Calculated properties

Sn7S3SeTe3 in R3m by SevenNet-0 (machine-learned potential) → minimum optical phonon frequency ω_min at the Γ point (imaginary modes negative) 20.49 1/cm
trigonal TaAlSi in No. 151 by PET-OMat-S (machine-learned potential) → minimum optical phonon frequency ω_min at the Γ point (imaginary modes negative) 83.55 1/cm
monoclinic MoIrCo in No. 11 by MACE-MPA-0 (machine-learned potential) → minimum optical phonon frequency ω_min at the Γ point (imaginary modes negative) 117.0 1/cm
trigonal Ta2WMoN4 in No. 156 by PET-OMAD-S (machine-learned potential) → minimum optical phonon frequency ω_min at the Γ point (imaginary modes negative) 100.8 1/cm
PbSn4S5 in R-3m by PET-MAD-S 1.6 (machine-learned potential) → minimum optical phonon frequency ω_min at the Γ point (imaginary modes negative) -54.63 1/cm
tetragonal In2Ge2O7 in No. 96, at the lattice parameters of Y2Ge2O7 by DFT-r2SCAN → minimum optical phonon frequency ω_min at the Γ point (imaginary modes negative) 51.85 1/cm, average ε_∞ 4.050, long-wavelength refractive index n_∞ averaged over polarisation directions 2.012
tetragonal CaC2 in No. 139, (110)-plane biaxial strain: -3.6%, cell clamped out of plane by DFT-PBEsol → minimum optical phonon frequency ω_min at the Γ point (imaginary modes negative) 210.1 1/cm, average ε_∞ 4.507, long-wavelength refractive index n_∞ averaged over polarisation directions 2.123 [experiment: unstrained CaC2 (I4/mmm): refractive index 1.75]
tetragonal Ba6MgCu in No. 139 by PET-OMat-S (machine-learned potential) → minimum optical phonon frequency ω_min at the Γ point (imaginary modes negative) 33.28 1/cm